Simulation summary

DFT (PBEsol) run on ThCs₂Rb₂O₄ [C2/m] finished: lowest zone-center optical phonon frequency (negative if imaginary) = 48.59 cm-1, relative permittivity ε_r (electronic contribution, averaged over directions) = 3.750, polarization-averaged long-wavelength refractive index = 1.936
DFT (r2SCAN) run on ordered Sn₀.₅Si₀.₅PbO₄ [Cmmm] finished: volume per atom = 12 Å³/atom
r²SCAN+SOC run on Ga₂ScLa [P4/mmm] finished: volume per atom = 22 Å³/atom
r²SCAN+D3(BJ) run on TaTiSe [P4/nmm] finished: volume per atom = 18 Å³/atom
r²SCAN+rVV10 run on GaNi₂Zn [P4/mmm] finished: density of electronic states g(E) within roughly 0.2 eV on either side of the Fermi level = 0.521 states/eV per atom, mean carrier speed at the Fermi energy = 5.265 10⁵ m/s
vdW-DF-cx run on H2Hg2O3 [P-3m1] finished: elastic stiffness c33 = 84.54 GPa, elastic stiffness c44 = 1.71 GPa, Poisson's ratio (Voigt–Reuss–Hill average) = 0.443
hybrid DFT (HSE06) run on In₂K₃Cl₅ [I4/mmm], same cell size and shape as K₃In₂Br₅ finished: theoretical energy gap = 3.2 eV
r²SCAN+SOC run on GePb₁₀C [P3m1] finished: density of electronic states g(E) within roughly 0.4 eV on either side of the Fermi level = 0.294 states/eV per atom
DFT (r2SCAN) run on Ge₂Sn [Imm2] finished: volumetric mass density = 5.470 g/cm³, mean nearest-neighbour (NN) spacing = 2.528 Å, lattice parameter along the a axis = 4.225 Å, b = 12.68 Å, c-axis lattice parameter = 5.986 Å, Sn-site bond length averaged over the 4 nearest neighbours = 2.642 Å
DFT (r2SCAN) run on AuAg₃Ca₂ [R3̄m] finished: formation energy per atom = -0.4 eV/atom
PET-OMat-S (machine-learned potential) run on ordered Sn₀.₃₇₅Ge₀.₂₅Si₀.₃₇₅ [P3m1], P = 1 GPa (remark: without LO-TO splitting) finished: highest phonon wavenumber at q = 0 (without LO–TO splitting) = 362 cm-1
hybrid DFT (HSE06) run on Pt₂Zr₃ [P3̄m1] finished: density of electronic states g(E) within roughly 0.2 eV on either side of the Fermi level = 0.767 states/eV per atom
DFT (r2SCAN) run on ScSrSb [I4/mmm] finished: lattice parameter along the a axis = 4.653 Å, c-axis lattice parameter = 16.82 Å, volumetric mass density = 4.638 g/cm³, mean nearest-neighbour (NN) spacing = 3.194 Å
SOGGA run on NiRhP [F4̄3m] finished: bulk elastic modulus = 238 GPa
hybrid DFT (HSE06) run on ZnTe [P6₄22], -2.4% biaxial strain parallel to (112̄0) finished: perpendicular strain ε_⊥ along the (112̄0) normal = 1.988 %
MACE-MPA-0 (machine-learned potential) run on AgKCsSb [P2₁/m], -2.4% biaxial strain parallel to (001) finished: strain energy per atom = 2.242 meV atom⁻¹, avg. in-plane stress (+ = tension) = -0.279 GPa